Calculated properties

Q: What does PBEsol give for a periodic (001) heterostructure of rutile-structured TiO2 and HfO2 (2 and 1 cation planes in turn, stress-free, space group P21/c, the ideal rutile cell's axes a ≤ b) (remark: the same calculation in PBEsol on the r2SCAN+rVV10 structure missed its lab check; the rutile cell can't hold a distortion that may lower it; functionals give different space groups)?
A: The optical permittivity along a is 6.27, the optical permittivity along b is 6.15 and the optical permittivity along c is 7.19.

Q: What does LDA give for a perovskite SrTiO3/CaTiO3 (111) superlattice (3 and 1 cation planes in turn, stress-free, space group P1, pseudocubic axes a ≤ b ≤ c) (remark: the same calculation in PBEsol on the r2SCAN+rVV10 structure missed its lab check; its symmetry isn't settled)?
A: The optical permittivity along a is 6.31, the optical permittivity along b is 6.20 and the optical permittivity along c is 6.30.

Task: estimate the PBEsol on r2SCAN+rVV10 geometries result for Al-substituted rutile TiO2 (8-f.u. supercell, 2 Al_Ti, 1 oxygen vacancy) (lowest arrangement found, (110) film at +1% biaxial strain, space group Cm, the ideal rutile cell's axes a ≤ b) (remark: this method missed its lab check).
Answer: optical permittivity along a 5.64, optical permittivity along b 5.64 and optical permittivity along c 6.57

Task: estimate the PBEsol on r2SCAN+rVV10 geometries result for BaTiO3 with the perovskite structure ((001) film at 0% biaxial strain, space group R3m, pseudocubic axes a ≤ b) (remark: this method missed its lab check).
Answer: optical permittivity along a 5.93, optical permittivity along b 5.93 and optical permittivity along c 5.94